Bi3Se3O (space group P6_3/m, hexagonal) was studied in r2SCAN (remark: doubtful), where its D(E) averaged from about 0.4 eV below to about 0.4 eV above E_F equals 0.306 states/eV per atom. Within PET-OMAD-S (machine-learned potential), V3MoN4 (space group P-6m2) is found to have a formation energy from the elements of -1.23 eV atom⁻¹. Neutral Ge on the Ni site in NiGe2 (space group Fm-3m, cubic) (Ni-rich environment, 24 atoms per supercell) was studied in AM05 (remark: doubtful: it includes the strain energy of another functional's geometry), where its ΔE_f equals 2.54 eV. the LaHfNbN3 (1 0 0) surface (space group P2_1/m, monoclinic) (film thickness 16.7 Å) was studied in SevenNet-l3i5 (machine-learned potential), where its surface energy σ equals 1.65 J m-2. LaHfGe3 (space group P63/mmc) was studied in HSE06, where its computed VBM–CBM gap equals 0.00 eV. Neutral Sb on the P site (site 1 of 4) in Ga6P4AsSb (space group Pm, monoclinic) (24-atom supercell, elemental reference states) was studied in HSE06 (remark: doubtful: it includes the strain energy of another functional's geometry), where its ΔE_f equals 0.96 eV. SrSbO2Cl (space group P21/m) was studied in SevenNet-0 (machine-learned potential), where its minimum optical phonon frequency ω_min at the Γ point (imaginary modes negative) equals 61.44 cm⁻¹. The (100) surface of VCr2Mn (space group I4/mmm) (10.0 Å film) was studied in optB86b-vdW (remark: doubtful: it includes the strain energy of another functional's geometry), where its surface energy σ equals 3.46 J m-2.